Simulation summary

Compound  Space group  Theory  Result
Rb₂HfH₆  Ama2  r²SCAN  effective electron mass in the a direction 0.84 m_e; electron effective mass along b 1.0 m_e; c-axis electron effective mass 3.0 m_e
TiIr6Ga5  Immm  r²SCAN  D(EF) 0.27 per eV per atom